Calculations on the prereaction complex for gas-phase formation of Hf(OH)2I2 and HI from Hf(OH)I3 and H2O by protonolysis (singlet) with ωB97X-D3(BJ) yield a d(Hf–I) for the bond broken by the reaction of 2.73 Å, a Mayer bond order of the Hf–I bond broken in the reaction of 0.98, a d(H–O) for the bond broken by the reaction of 0.97 Å, a Mayer bond order of the H–O bond broken in the reaction of 0.94, a Hf–O distance (bond formed in the reaction) of 2.35 Å and a Mayer bond order of the Hf–O bond formed in the reaction of 0.34.

With ωB97X-D3(BJ), we obtain for the protonolysis reaction Hf(OH)2I2(g) + H2O(g) → Hf(OH)3I(g) + HI(g) an internuclear separation of the reacting Hf–I bond in the first reactant of 2.69 Å, a Mayer bond order of the reacting Hf-I bond in the first reactant of 1.07, a Hirshfeld charge of Hf in the first reactant of 0.66 e, a r(H-O) for the reacting bond of reactant 2 of 0.96 Å and a Mayer bond order of the reacting H-O bond in the second reactant of 1.00.

Calculations on the transition state for conversion of HfI4 and CH3SH into Hf(CH3S)I3 and HI by homogeneous vapor-phase protonolysis (singlet path) with ωB97X-D3(BJ) yield a r(Hf–I) for the bond being broken of 3.09 Å, a Mayer bond order of the breaking Hf–I bond of 0.45, a r(H–S) for the bond being broken of 2.07 Å, a Mayer bond order of the breaking H–S bond of 0.14, an interatomic distance R(Hf-S) of the incipient bond of 2.45 Å and a Mayer bond order of the incipient Hf···S bond of 0.94.